r²SCAN gives Ge1 O1 Sc1 in P4/nmm a surface energy γ of the lowest-energy face in its most stable termination of 0.89 J/m^2 and a Φ (lowest-energy face, lowest-energy termination) of 4.25 eV.

r²SCAN gives N6 Sc5 Ti1 in C2/m a surface energy γ of the lowest-energy face in its most stable termination of 1.38 J/m^2 and a Φ (lowest-energy face, lowest-energy termination) of 2.55 eV.

r²SCAN gives Co3 Fe5 in Im-3m a surface energy γ of the lowest-energy face in its most stable termination of 2.69 J/m^2 and a Φ (lowest-energy face, lowest-energy termination) of 4.94 eV.

r²SCAN predicts that La10 O3 Sn4 in I4/mmm has a surface energy γ of the lowest-energy face in its most stable termination of 0.60 J/m^2 and a Φ (lowest-energy face, lowest-energy termination) of 2.72 eV.

r2SCAN+rVV10 gives Ge1 Sc5 Te5 in C2/m a surface energy γ of the lowest-energy face in its most stable termination of 0.54 J/m^2 and a Φ (lowest-energy face, lowest-energy termination) of 4.02 eV.

r²SCAN gives GdPtGa2 in Cmcm a surface energy γ of the lowest-energy face in its most stable termination of 1.23 J/m^2.

r2SCAN+rVV10 predicts that Sb3 Te2 in R-3m has a surface energy γ of the lowest-energy face in its most stable termination of 0.29 J/m^2 and a Φ (lowest-energy face, lowest-energy termination) of 4.29 eV.

r²SCAN predicts that Y4AsTe3 in Cmmm has a surface energy γ of the lowest-energy face in its most stable termination of 0.32 J/m^2 and a Φ (lowest-energy face, lowest-energy termination) of 2.91 eV.

r²SCAN predicts that Bi1 Mg3 Rh3 in R-3m has a surface energy γ of the lowest-energy face in its most stable termination of 0.52 J/m^2 and a Φ (lowest-energy face, lowest-energy termination) of 3.67 eV.

r²SCAN gives La2 Pt3 Si4 Zn1 in P-4m2 a surface energy γ of the lowest-energy face in its most stable termination of 1.28 J/m^2 and a Φ (lowest-energy face, lowest-energy termination) of 3.91 eV.

r²SCAN gives Ge1 Rh5 Si2 in P2/m a surface energy γ of the lowest-energy face in its most stable termination of 1.57 J/m^2 and a Φ (lowest-energy face, lowest-energy termination) of 4.82 eV.

r2SCAN+rVV10 gives o-ZrRuP a surface energy γ of the lowest-energy face in its most stable termination of 2.16 J/m^2.

r²SCAN gives C2 Ni1 Sc1 in P4/nmm a surface energy γ of the lowest-energy face in its most stable termination of 1.06 J/m^2 and a Φ (lowest-energy face, lowest-energy termination) of 3.07 eV.

r²SCAN predicts that Sc4HfN4 in I4/m has a surface energy γ of the lowest-energy face in its most stable termination of 1.40 J/m^2 and a Φ (lowest-energy face, lowest-energy termination) of 2.68 eV.

r2SCAN+rVV10 predicts that Y5Fe2Te2 in Cmcm has a surface energy γ of the lowest-energy face in its most stable termination of 0.72 J/m^2 and a Φ (lowest-energy face, lowest-energy termination) of 3.78 eV.

r²SCAN predicts that As1 S1 Sc2 in Pnma has a surface energy γ of the lowest-energy face in its most stable termination of 0.94 J/m^2 and a Φ (lowest-energy face, lowest-energy termination) of 3.86 eV.

r²SCAN predicts that Sc4SiTe3 in P2/c has a surface energy γ of the lowest-energy face in its most stable termination of 0.53 J/m^2 and a Φ (lowest-energy face, lowest-energy termination) of 3.53 eV.

r²SCAN gives Nb3 S4 in P6_3/m a surface energy γ of the lowest-energy face in its most stable termination of 0.46 J/m^2 and a Φ (lowest-energy face, lowest-energy termination) of 5.02 eV.

r²SCAN predicts that rocksalt ScSe in Fm-3m has a surface energy γ of the lowest-energy face in its most stable termination of 0.42 J/m^2 and a Φ (lowest-energy face, lowest-energy termination) of 3.08 eV.

r2SCAN+rVV10 predicts that CuTa2Te4 in P21/m has a surface energy γ of the lowest-energy face in its most stable termination of 0.47 J/m^2 and a Φ (lowest-energy face, lowest-energy termination) of 4.92 eV.

r²SCAN predicts that L12 ScAl3 in Pm-3m has a surface energy γ of the lowest-energy face in its most stable termination of 1.36 J/m^2 and a Φ (lowest-energy face, lowest-energy termination) of 4.39 eV.

r2SCAN+rVV10 predicts that Co1 Sn1 Y1 in Pnma has a surface energy γ of the lowest-energy face in its most stable termination of 1.09 J/m^2.

r²SCAN gives Hf3Zr2Ni2 in C2/c a surface energy γ of the lowest-energy face in its most stable termination of 1.80 J/m^2.

r2SCAN+rVV10 predicts that laitakarite (Bi4Se3) in R-3m has a surface energy γ of the lowest-energy face in its most stable termination of 0.17 J/m^2 and a Φ (lowest-energy face, lowest-energy termination) of 5.08 eV.